Calculated properties

With DFT (r2SCAN), we obtain for Nb2 Ta3 W1 [P21/m, monoclinic] a shortest Ta–W bond length of 2.78 Å, a shortest Nb–W bond length of 2.80 Å and a shortest Ta–Nb bond length of 2.82 Å.
Calculations on Ta2Ni2Pt [P4/mbm] with DFT (r2SCAN) yield a first-neighbor distance r(Ni–Ni) of 2.37 Å, a shortest Ta–Ni bond length of 2.48 Å and a shortest Ni–Pt bond length of 2.61 Å.
Calculations on Br5 Mg1 Rb3 [I4/mcm, tetragonal] with r2SCAN+rVV10 yield a shortest Mg–Br bond length of 2.47 Å and a shortest Rb–Br bond length of 3.35 Å.
With DFT (r2SCAN), we obtain for As4 Hf1 Ni3 Pd1 Ti1 Zr1 [Pm, monoclinic] a shortest Ni–As bond length of 2.35 Å, a shortest Pd–As bond length of 2.49 Å, a shortest Ti–As bond length of 2.50 Å, a shortest Hf–Ni bond length of 2.71 Å and a shortest Zr–As bond length of 2.71 Å.
Calculations on C14H16CuN8O10 [P-1, triclinic] with r2SCAN+rVV10 yield a shortest O–H bond length of 0.98 Å, a shortest N–H bond length of 1.02 Å, a shortest C–H bond length of 1.08 Å, a shortest C–O bond length of 1.23 Å, a shortest C–N bond length of 1.31 Å and a first-neighbor distance r(C–C) of 1.39 Å.
Calculations on Al9 Mg2 Zn1 [P4/mmm, tetragonal] with DFT (r2SCAN) yield a first-neighbor distance r(Al–Al) of 2.82 Å, a shortest Zn–Al bond length of 2.82 Å and a shortest Mg–Al bond length of 2.87 Å.
With DFT (r2SCAN), we obtain for Ag1 Ga2 In1 La1 [I-4m2, tetragonal] a first-neighbor distance r(Ga–Ga) of 2.45 Å, a shortest Ag–Ga bond length of 2.72 Å, a shortest In–Ga bond length of 2.72 Å and a shortest La–Ga bond length of 3.35 Å.
With DFT (r2SCAN), we obtain for BaRh2In3 [Cmcm] a shortest Rh–In bond length of 2.66 Å and a shortest Ba–In bond length of 3.42 Å.
Calculations on Sc3 Zr2 [C2/m, monoclinic] with DFT (r2SCAN) yield a first-neighbor distance r(Zr–Zr) of 2.83 Å, a shortest Sc–Zr bond length of 2.90 Å and a first-neighbor distance r(Sc–Sc) of 3.20 Å.
With r2SCAN+rVV10, we obtain for C3H5N7O5 [P21, monoclinic] a shortest H–N bond length of 1.03 Å, a shortest C–H bond length of 1.08 Å, a shortest C–O bond length of 1.22 Å, a shortest O–N bond length of 1.22 Å and a shortest C–N bond length of 1.31 Å.
Calculations on Ac1 N4 P1 Zn2 [I-42m, tetragonal] with DFT (r2SCAN) yield a shortest P–N bond length of 1.66 Å, a shortest Zn–N bond length of 2.11 Å and a shortest Ac–N bond length of 2.58 Å.
Calculations on Ga2 Ni1 Ru1 Sr1 [I-4m2, tetragonal] with DFT (r2SCAN) yield a shortest Ni–Ga bond length of 2.41 Å, a shortest Ru–Ga bond length of 2.41 Å and a shortest Sr–Ga bond length of 3.34 Å.
With DFT (r2SCAN), we obtain for PrCuS2 [P21/c] a shortest Cu–S bond length of 2.33 Å and a shortest Pr–S bond length of 2.85 Å.
Calculations on C3 Pt2 Ti5 [R-3m, rhombohedral] with DFT (r2SCAN) yield a shortest Ti–C bond length of 2.08 Å and a shortest Ti–Pt bond length of 2.75 Å.
With DFT (r2SCAN), we obtain for Ca1 Cu2 In5 [Immm, orthorhombic] a shortest Cu–In bond length of 2.59 Å and a shortest Ca–Cu bond length of 3.43 Å.
With DFT (r2SCAN), we obtain for K2CaMgF6 [P4/mmm] a shortest Mg–F bond length of 1.96 Å, a shortest Ca–F bond length of 2.13 Å and a shortest K–F bond length of 2.95 Å.